First-principles data

* amorphous-phase Ga2O3, Ga atom (bonded to 5 O; 4.00 Å from the defect) at interstitial H (charge -1; as H on metal; nearest metals Ga at 1.6 Å, Ga at 2.5 Å, Ga at 2.6 Å, Ga at 2.8 Å and Ga at 3.7 Å): HSE06 on r²SCAN geometries (remark: such values missed their lab check; a learned potential made the glass; usually not the lowest form at this charge; includes a lasting rearrangement of the glass) C_Q (e²qQ/h) of ⁷¹Ga 18.7 MHz
* Ru [P6_3/mmc], in biaxial tension in (10-10), equal strains in the plane, free along its normal: r²SCAN biaxial elastic modulus M at small strain 708 GPa
* gas-phase dissociative ionization e⁻ + PH2(tBu) → PH(tBu)⁺ (rearranged) + H + 2 e⁻: CCSD(T)//ωB97X-D3(BJ) (remark: not checked against measurements) thermochemical threshold at 0 K 10.21 eV
* MoP [P-6m2], H trapped at a vacancy of Mo: r²SCAN+rVV10 on rescaled r²SCAN geometries (remark: not checked against measurements) log10 of the vacancy concentration per host atom required to trap 50% of the H at 100 °C -7.8, log10 of the vacancy concentration per host atom required to trap 50% of the H at 400 °C -4.7, log10 of the vacancy concentration per host atom required to trap 50% of the H at 800 °C -3.2
* a-InGaZnO4 at a low density of 4.75 g/cm³, O atom (bonded to 2 In and 1 Ga; 3.04 Å from the defect) at an O vacancy (charge 0; the missing O was bonded to 1 In, 1 Ga and 1 Zn; nearest metals Ga at 1.5 Å, In at 1.9 Å, Zn at 2.2 Å, Ga at 3.3 Å and Ga at 3.4 Å): HSE06 on r²SCAN geometries (remark: such values missed their lab check; a learned potential made the glass) ¹⁷O quadrupole coupling constant (C_Q) 5.98 MHz
* diamond cubic Si [Fd-3m], C on Si's site next to interstitial C, charge -1, spin 1/2, about C2v symmetry, nucleus: Si with 4 Si at 2.34 to 2.35 Å, 4.43 Å from the atom with the most spin, mean of 4 alike: PBEsol on HSE06 geometries local spin population from Voronoi analysis 0.015 electrons
* α-cristobalite SiO2(101) with a single-silanol density of 4.9 nm⁻², band of the O-H stretch of weakly hydrogen-bonded OH bonded to Si (one mode per cell) at the reacting site before the step O-HfCl3* + H2S → O-HfCl2(SH)* + HCl (earlier: HfCl4 binds at O-H and loses Cl as HCl), 1.6 nm² cell: rev-vdW-DF2 (remark: such values missed their lab check in r2SCAN+rVV10) harmonic vibrational frequency 3487 cm⁻¹
* the Si adatom on Si-terminated MnP-type IrSi(011), ideal cut, lowest-energy termination: RPBE (remark: the same calculation in r2SCAN missed its lab check on pure metals' adatoms; the perfect crystal would probably distort at 0 K; the crystal distorts easily, so it may depend on the cell; may not be converged with the cell's size) Q∥ (E_f + Em) for diffusion parallel to [100], stoichiometric crystal at 300 °C 2.10 eV, activation energy for diffusion perpendicular to [100] (formation + migration), stoichiometric crystal at 300 °C 1.24 eV
* GaN(0001), with three F for every four top Ga atoms, reaction GaCl2* + F* + SiCl4(g) → GaCl3* + SiFCl3(g) at a top Ga atom (originally bonded to 3 N and 3 F), 1.40 nm² cell: r²SCAN+rVV10 (remark: not checked against measurements; a state may be metastable; the polar slab has an unscreened field) reaction energy for uptake of the ligand -0.86 eV
* β-Si3N4(0001) surface with 6.0 NH2 and 6.0 NH groups per nm², etch step (*N)2Si(OH)2 + H2O(g) → (*N)Si(OH)3 + *NH (H2O breaking the Si-N back bond; once the site has reacted with 1 H2O; the site also has a dative bond to *NH2), 1.50 nm² cell: r²SCAN+rVV10 (remark: not checked against measurements; other bonds change too) reaction energy from the separated reactants to the product -1.44 eV, reaction energy relative to the separated reactants, at the most favorable site found -1.68 eV
* fluorine incorporated in place of oxygen in an amorphous In-Zn-O network (In-to-Zn ratio of 1 to 1), at an O site originally bonded to Zn at 1.93 Å, In at 2.11 Å, In at 2.13 Å, In at 2.62 Å, Fermi level at the conduction band minimum, against ½F2 and ½O2: r²SCAN (remark: a learned potential made the glass; not checked against measurements; one site in one model; in a larger cell the conduction band may take its electrons) defect formation energy, q = -1 1.86 eV
* SiBr2CH3/NbSi2(10-12) (Si-terminated): rev-vdW-DF2 (remark: this method missed its lab check; some starts fell apart, so it may be short-lived) formation energy referenced to gas-phase CH4, SiH4, HBr and H2 -2.43 eV
* amorphous oxide of In and Zn in the atomic ratio 1:3, H atom (neighbours Zn at 1.67 Å (which has 2 O), Zn at 1.77 Å (4 O); nearest O at 2.30 and 2.66 Å) at an O vacancy holding two H (charge +1; as two H on metals; the missing O was bonded to 4 Zn; nearest metals Zn at 1.7 Å, Zn at 2.0 Å, Zn at 2.5 Å, Zn at 3.2 Å and Zn at 3.5 Å): HSE06 on r²SCAN geometries (remark: a learned potential made the glass; the structure isn't a minimum in HSE06; this form is never the stable one in HSE06) ¹H isotropic hyperfine parameter a 520 MHz, smallest-magnitude principal value of the ¹H hyperfine tensor 518 MHz, ¹H A-tensor principal value (middle by absolute value) 519 MHz, largest-magnitude eigenvalue of the ¹H hyperfine matrix 523 MHz
* amorphous oxide of In and Ga in the atomic ratio 3:1, O atom (bonded to 3 In and 1 Ga; 2.94 Å from the defect) at an O vacancy holding two H (charge +2; as one H on metal and a hydroxyl; the missing O was bonded to 3 In; nearest metals In at 1.8 Å, In at 2.2 Å, In at 2.3 Å, In at 3.7 Å and In at 3.7 Å): HSE06 on r²SCAN geometries (remark: such values missed their lab check; a learned potential made the glass) ¹⁷O quadrupole coupling constant (C_Q) -2.58 MHz
* dissociative electron capture by gaseous BBr3 to give BBr2 + Br⁻: CCSD(T)//ωB97X-D3(BJ) (remark: not checked against measurements) thermochemical threshold at 0 K 0.93 eV
* interfacial Co in the Rh(111)/N-TiN(111) coincidence interface (N-terminated TiN), one solute atom per 1.00 nm², matched at 16:13 surface cells, rotated by 13.9°, TiN strained by -0.4% and -0.4%: GGA-PBEsol (remark: the same calculation in r2SCAN missed its lab check; an idealized interface, with no sites tried inside the TiN) effect of solute on work of separation, per solute atom, Rice-Wang (positive = cohesion-enhancing, negative = embrittling), TiN-side fracture surface carrying the solute -0.53 eV
* an O vacancy with added S near the interface of amorphous SiO2 on amorphous InGaZnO4 (model 2), 0.5 Å into the amorphous InGaZnO4 from interface 2: HISS (remark: one site in one model; the same calculation in HSE06 missed its lab check) thermodynamic transition level ε(+1/0) relative to the valence band maximum of amorphous InGaZnO4 1.06 eV
* amorphous phase of In-Ga-Zn-O with 1:3:6 cation stoichiometry, Zn atom (bonded to 4 O; 3.29 Å from the defect) at interstitial H (charge -1; as H on metal; nearest metals Ga at 1.6 Å, Zn at 1.9 Å, Zn at 2.6 Å, Ga at 2.7 Å and Ga at 3.1 Å): r²SCAN (remark: such values missed their lab check; a learned potential made the glass; usually not the lowest form at this charge) ⁶⁷Zn quadrupole coupling C_Q (eQV_zz/h) 14.9 MHz, asymmetry ηQ of the quadrupole coupling tensor 0.15
* amorphous phase of In-Ga-Zn-O with 2:1:2 cation stoichiometry, Zn atom (bonded to 5 O; to 4 O without the defect; 3.49 Å from the defect) at an O vacancy (charge 0; the missing O was bonded to 1 In and 2 Ga; nearest metals Ga at 1.6 Å, Ga at 1.6 Å, In at 2.7 Å, Ga at 3.2 Å and Zn at 3.3 Å): HSE06 on r²SCAN geometries (remark: such values missed their lab check; a learned potential made the glass) ⁶⁷Zn quadrupole coupling C_Q (eQV_zz/h) -8.7 MHz
* hydroxyl-covered monoclinic HfO2(-111) with OH densities of 2.3 nm⁻² (terminal) and 2.3 nm⁻² (bridging), C atom (in C4H13HfN2; bonded to 3 H and N; one of 4 alike) of the adsorbed product of the step O-Hf(NMe2)3* → O-HfH(NMe2)2* + MeN=CH2 (earlier: Hf(NMe2)4 binds at O-H and loses NMe2 as HNMe2), coverage 0.76 per nm²: r²SCAN+rVV10 (remark: the product may have lower forms) shortest C-H bond distance 1.09 Å, longest C-H bond distance 1.10 Å, bond distance R(C–N) 1.45 Å, height above the topmost non-hydrogen atom of the adsorbate-free surface 3.5 Å
* L12 NbZn3, r2SCAN structure: HSE06 + Boltzmann transport with a constant mean free path (remark: the same calculation in r2SCAN missed its lab check; the mean Hall coefficient's sign depends on the scattering that is assumed) normal Hall coefficient at 295 K (low field, negative for n-type conduction) 0.668 ×10⁻¹⁰ m³/C
* HF-adsorbed fluorinated rutile TiO2(110) (rearranged, terminal + bridging F, 1.7 HF/nm²), removal of one surface atom as TiF4(g), 1.15 nm² cell: rev-vdW-DF2//r²SCAN+rVV10 (remark: not checked against measurements; a rebuilt layer, which a real surface needn't reach; an upper bound; sensitive to the slab's thickness) energy of removal at the most favourable site found, using surface ligands where any are needed 1.99 eV
* HfN [Fm-3m], H_i migration: r²SCAN+rVV10 on rescaled r²SCAN geometries (remark: not checked against measurements) migration energy for three-dimensional diffusion excluding zero-point energy 1.48 eV, 3D diffusion barrier with r2SCAN zero-point correction 1.45 eV
* polar orthorhombic (Pca21) HfO2 with Sc on 9.38% of the cation sites and P on 9.38% of the cation sites, stress-free, one quasi-random Hf26Sc3P3O64 cell, single domain, axis 1 the long one and 3 along the polarization as counted from fluorite: LDA (remark: not checked against measurements) elastic stiffness constant C11 302 GPa, elastic stiffness constant C22 300 GPa, elastic stiffness constant C33 337 GPa, elastic stiffness constant C23 133 GPa, elastic stiffness constant C13 107 GPa, elastic stiffness constant C12 110 GPa
* NiSi [Pnma]: PBEsol + defect scattering theory (remark: not checked against measurements; this defect holds the excess only below a site fraction of about 2e-08 at 400 °C) ρ0 per at.% of excess Ni, dilute limit, excess accommodated by Ni interstitials 7.38 μΩ-cm
* fluorine interstitial (F_i) in a-In-Ga-Zn-O with In:Ga:Zn = 4:1:1, Fermi level at the conduction band minimum, against ½F2: HISS (remark: a learned potential made the glass; not checked against measurements) root-mean-square deviation of the formation energy from its site average, charge -1 0.27 eV
* reaction TaF5(AsH3)(g) + e⁻ → TaF4(AsH3)⁺(g) + F⁻(g) + e⁻: ωB97M-V//ωB97X-D3(BJ) (remark: not checked against measurements) thermochemical threshold at 0 K 9.49 eV
* Si dangling bond with three Si back-bonds in the near-interface region of Si(001) covered by Al2O3, 0.9 Å into the Si from interface 1, the upper (001) face of Si against Al2O3, total charge 0, reaction: Si• + HF → Si-F + H: HISS (remark: one path at one site in one model; the start was held apart, and is no minimum; the released atom ends up bonded, not free; more than one step, with one saddle converged; the path dips below its start; not checked against measurements) barrier for the forward reaction 0.73 eV
* hydrogen transfer from CHNH2* to the Sc/Si-terminated ScSi(010) surface (c < a < b axis convention) to give CHNH* and H*: harmonic transition-state theory on r²SCAN+rVV10//rev-vdW-DF2 (remark: the same calculation in rev-vdW-DF2 missed its lab check on barriers) log₁₀ of the forward rate constant kf (s⁻¹) at 200 °C 6.4, log₁₀ of the forward rate constant kf (s⁻¹) at 300 °C 7.7, log₁₀ of the forward rate constant kf (s⁻¹) at 400 °C 8.6, base-10 logarithm of the per-site reverse rate constant in s⁻¹ at 300 °C and unit coverages -0.9
* loss of one H atom from adsorbed C2H6 to the Mo(110) surface, leaving C2H5* and H*: rev-vdW-DF2 (remark: not checked against measurements) reaction energy relative to isolated adsorbed species, without coadsorbate interactions -0.76 eV
* dissociation of adsorbed RuH(PF3)4 into adsorbed RuH(PF3)3 and PF3 on the Al-terminated RuAl(100) surface: rev-vdW-DF2 (remark: this method missed its lab check) ETS − EIS, with the adsorbed reactant as initial state 1.05 eV
* YF3(010) surface, top Y atom (originally bonded to 8 F) carrying 1 H (the surface has 1 F fewer), 1.66 nm² cell: r²SCAN+rVV10 QTAIM charge of the Y atom 2.37 e, outward atomic displacement of Y -0.01 Å, smallest bond length linking the yttrium atom to the surface 2.22 Å, Nb(Y–surface), remaining 7